{"compound": "monoclinic SO₃", "space_group": "P2₁/c, no. 14", "system": "+2% uniaxial deformation along [001]", "method": "DD-RSH-CAM", "calculated E_gap [eV]": 10.8}